Simulation summary

r²SCAN predicts that PbSn2ZnSe4 (P4mm) has a ρ_calc of 6.520 g/cm³, a mean NN distance of 2.747 Å, a cell parameter a of 4.219 Å, a c of 11.81 Å and a mean Se-site bond distance (CN = 6) of 2.978 Å.
r2SCAN+rVV10 predicts that NbSe4Te2W2 (No. 156) has a ρ_calc of 8.163 g/cm³, a mean NN distance of 2.624 Å, a cell parameter a of 3.385 Å, a c of 21.15 Å and a mean Nb-site bond distance (CN = 6) of 2.775 Å.
r²SCAN gives Al2Ga3N6Y (No. 21) a ρ_calc of 5.003 g/cm³, a mean NN distance of 1.950 Å, a cell parameter a of 4.561 Å, a b-axis lattice constant of 13.79 Å, a c of 4.603 Å and a mean Y-site bond distance (CN = 4) of 2.190 Å.
r²SCAN predicts that Al6Sn5 (R-3c) has a ρ_calc of 4.536 g/cm³, a mean NN distance of 2.715 Å, a cell parameter a of 12.33 Å, a c of 12.61 Å and an average Sn-site bond length (first coordination sphere) of 2.785 Å.
r²SCAN gives Al3Nb2Ni (No. 166) a ρ_calc of 6.079 g/cm³, a mean NN distance of 2.591 Å, a cell parameter a of 5.112 Å, a c of 11.78 Å and a mean Nb-site bond distance (CN = 16) of 2.972 Å.
r²SCAN gives YNiAl4Ga2 (R-3m) a ρ_calc of 4.413 g/cm³, a mean NN distance of 2.529 Å, a cell parameter a of 4.117 Å, a c of 30.37 Å and a mean Ga-site bond distance (CN = 7) of 2.726 Å.
r²SCAN predicts that CNNb2V2 (No. 156) has a ρ_calc of 7.051 g/cm³, a mean NN distance of 2.078 Å, a cell parameter a of 3.015 Å, a c of 9.385 Å and a mean V-site bond distance (CN = 3) of 2.030 Å.
r²SCAN gives Al3B3N4As2 (P3m1) a ρ_calc of 3.969 g/cm³, a mean NN distance of 1.816 Å, a cell parameter a of 2.913 Å, a c of 18.18 Å and an average N-site bond length (first coordination sphere) of 1.755 Å.
r²SCAN predicts that Ti2MoSiGe5 (C2) has a ρ_calc of 7.086 g/cm³, a mean NN distance of 2.607 Å, a cell parameter a of 4.855 Å, a b-axis lattice constant of 8.423 Å, a c of 6.681 Å and a β angle of the conventional unit cell of 90.00 degrees.
r²SCAN predicts that Ag2Ca3Ir2N2Sr (No. 53) has a ρ_calc of 6.932 g/cm³, a mean NN distance of 2.410 Å, a cell parameter a of 7.537 Å, a b-axis lattice constant of 7.277 Å and a c of 7.302 Å.
GGA-PBEsol predicts that Bi3Ca7O2 (No. 139) has a ρ_calc of 5.295 g/cm³, a mean NN distance of 2.680 Å, a cell parameter a of 4.700 Å, a c of 26.68 Å and an average Ca-site bond length (first coordination sphere) of 3.075 Å.
GGA-PBEsol predicts that In2Pu (No. 227) has a ρ_calc of 10.69 g/cm³, a mean NN distance of 3.133 Å, a cell parameter a of 8.380 Å and a mean In-site bond distance (CN = 6) of 2.963 Å.
r²SCAN predicts that La3Cr2N6 (I4/mmm) (spins alternating (110) planes) has a ρ_calc of 6.726 g/cm³ and a mean NN distance of 2.070 Å.
GGA-PBEsol gives Fe7InCN (P42/mmc) a ρ_calc of 8.385 g/cm³, a mean NN distance of 2.023 Å, a cell parameter a of 5.303 Å and a c of 7.488 Å.
GGA-PBEsol gives FeCo7 (Fm-3m) (+2% biaxial strain in the (001) plane) a ρ_calc of 9.143 g/cm³, a mean NN distance of 2.451 Å, a d_min(Fe–first shell) of 2.451 Å, a largest Fe–ligand distance in the first coordination shell of 2.506 Å and an out-of-plane strain normal to (001) of -2.542 %.
GGA-PBEsol gives FeNiPd (No. 63) a ρ_calc of 10.02 g/cm³, a mean NN distance of 2.501 Å, a cell parameter a of 3.697 Å, a b-axis lattice constant of 10.61 Å, a c of 3.734 Å and a smallest separation between any palladium atom and another atom of 2.598 Å.
GGA-PBEsol predicts that hexagonal close-packed manganese (under a pressure of 10 GPa, initially hexagonal close-packed) has a ρ_calc of 9.117 g/cm³, a mean NN distance of 2.410 Å and a smallest separation between any manganese atom and another atom of 2.410 Å. Experiment gives Mn (α, body-centered cubic, I-43m) at ambient pressure a density of 7.44 g/cm³.
r²SCAN predicts that KMn2F7 (Cmmm) (remark: doubtful) has a ρ_calc of 3.416 g/cm³, a mean NN distance of 1.965 Å, a b-axis lattice constant of 11.82 Å, a c of 3.796 Å and a mean Mn-site bond distance (CN = 7) of 2.064 Å.
r²SCAN predicts that Au2Sn3Pb (P-4m2) has a ρ_calc of 10.17 g/cm³ and a mean NN distance of 2.918 Å.
GGA-PBEsol predicts that NPdV3 (No. 221) has a ρ_calc of 7.708 g/cm³, a mean NN distance of 2.106 Å, a cell parameter a of 3.890 Å and a mean Pd-site bond distance (CN = 12) of 2.751 Å.
HSE predicts that CMgZn (No. 215) has a ρ_calc of 4.604 g/cm³, a mean NN distance of 2.280 Å and a cell parameter a of 5.274 Å.
r²SCAN predicts that Ti2CoCu (P4/mmm) (remark: doubtful) has a ρ_calc of 6.520 g/cm³, a mean NN distance of 2.613 Å, a cell parameter a of 3.036 Å, a c of 6.030 Å and a mean Cu-site bond distance (CN = 12) of 2.771 Å.
r²SCAN gives PdCu6Al7 (P2/m) a ρ_calc of 6.134 g/cm³, a mean NN distance of 2.553 Å, a cell parameter a of 6.699 Å, a b-axis lattice constant of 2.904 Å, a c of 9.520 Å and a β angle of the conventional unit cell of 98.52 degrees.
r²SCAN gives B3MoV (No. 63) a ρ_calc of 6.767 g/cm³ and a mean NN distance of 1.978 Å.
HSE predicts that GeIn4O14Si3 (No. 166) has a ρ_calc of 6.514 g/cm³, a mean NN distance of 1.871 Å, a cell parameter a of 6.654 Å, a c of 16.76 Å and an average In-site bond length (first coordination sphere) of 2.284 Å.
HSE predicts that BaSr3O3 (Imm2) has a ρ_calc of 3.841 g/cm³, a mean NN distance of 2.440 Å, a cell parameter a of 8.148 Å, a b-axis lattice constant of 8.229 Å and a c of 11.56 Å.
r²SCAN gives V5W2 (I4/mmm) a ρ_calc of 10.48 g/cm³, a mean NN distance of 2.622 Å, a cell parameter a of 3.062 Å, a c of 21.05 Å and an average V-site bond length (first coordination sphere) of 2.720 Å.
r²SCAN predicts that AgAl4Co3 (No. 123) has a ρ_calc of 6.533 g/cm³, a mean NN distance of 2.484 Å, a cell parameter a of 2.809 Å, a c of 12.65 Å and a mean Ag-site bond distance (CN = 14) of 2.924 Å.
HSE predicts that Cl6CsMnY (No. 163) has a ρ_calc of 2.607 g/cm³, a mean NN distance of 2.675 Å, a cell parameter a of 6.813 Å and a c of 15.51 Å.
r²SCAN gives manganese orthotellurate (No. 148) a ρ_calc of 5.331 g/cm³, a mean NN distance of 1.983 Å, a cell parameter a of 8.863 Å, a c of 10.67 Å and a mean Te-site bond distance (CN = 6) of 1.933 Å. When it is measured, the density is 5.31 g/cm³ (Mg3TeO6 type, X-ray density) and a = 8.875, c = 10.68 Å (Mg3TeO6 type, X-ray diffraction).
r2SCAN+D3(BJ) gives BrI3Mg4S2 (No. 8) a ρ_calc of 3.999 g/cm³, a mean NN distance of 2.718 Å, a cell parameter a of 20.89 Å, a b-axis lattice constant of 3.887 Å, a c of 6.713 Å and a β angle of the conventional unit cell of 108.6 degrees.
r²SCAN predicts that indium antimonide ((110)-plane biaxial strain: -1.6%) has a ρ_calc of 5.689 g/cm³, a mean NN distance of 2.812 Å, a d_min(Sb–first shell) of 2.812 Å, a largest Sb–ligand distance in the first coordination shell of 2.829 Å and an out-of-plane strain normal to (110) of 1.113 %. In experiments on unstrained InSb (F-43m), the density is 5.775 g/cm³ (298 K).